First-principles data

Crystal; Space group; System; Theory; Result
hexagonal Zr3P2S3; P-62m; uniaxial strain ε = -0.5% along [0001]; PBE; "density of states within about 0.2 eV of the Fermi level 0.195 states/eV per atom; energy relative to the unstrained cell 0.219 meV/atom; uniaxial stress, positive in tension -0.637 GPa"
monoclinic YSc2N3 (yttrium scandium nitride); P2/m; -; SevenNet-l3i5 (machine-learned potential); energy of formation -1.82 eV per atom